DFT results

Compound, Space group, Method, Volume [Å³ per atom]
V6AlSn, "P3, #143", PBEsol, 14.1